Crystal & Symmetry & System & Functional & Electron affinity χ [eV] \\
\hline
Br₆CdCsY(112̄0) surface & P312 & 3.6 Å thick film & optB88-vdW & 3.1 \\